DFT results

[PBEsol] B8 Co3 Fe5 in Pmm2: formation enthalpy = -0.5 eV atom⁻¹
[SG4] MgSnZn2O4 in Cm: average ε∞ = 5.660, direction-averaged n(0) = 2.379
[SG4] Ge1 Ir1 Ta1 (110) surface in F-43m, d_slab = 12.6 Å (remark: doubtful: it includes the strain energy of another functional's geometry): surface formation energy = 2.7 J/m²
[PBEsol] Ce1 I1 S1 (001) surface in Pbca, d_slab = 11.1 Å: maximum site-projected spin moment = 0.962 μB
[HSE06] Ca2Cu4AlGe3 in P-4m2, neutral Ge vacancy (5-fold site), 30-atom cell, from the pure elements (remark: doubtful: it includes the strain energy of another functional's geometry): formation energy E_f = 1.7 eV
[r2SCAN] C1 Ge5 Si4 (11-20) surface in R3m, d_slab = 3.8 Å: IP = 4.8 eV
[vdW-DF2] P1 Si1 in R-3m, two-dimensional crystal, 1L: IP = 6.0 eV
[PBEsol] Cu1 Mn4 S8 (001) surface in F-43m, d_slab = 4.6 Å (remark: not the ground state): DOS within ~0.2 eV of EF = 0.602 states/eV per atom, spin polarization near EF = -20.97 %, maximum site-projected spin moment = 1.288 μB